Computed values

KYZnTe3 in Cmcm
functional: r²SCAN+rVV10
volume: 32.4 Å³ per atom

Bi₃Sb₂Br₁₅ in No. 36
functional: r²SCAN+rVV10
volume: 31.5 Å³ per atom

TaHS₂ in No. 160
functional: r²SCAN+rVV10
volume: 15.2 Å³ per atom

CuGeAsTe in No. 160
functional: r²SCAN+rVV10
volume: 24.2 Å³ per atom